Calculated properties

At the MACE-MPA-0 (machine-learned potential) level, Br substituting for Te in Pd6SnTe2 (P31m) (1 in 12) shows a substitution energy of 1.03 eV.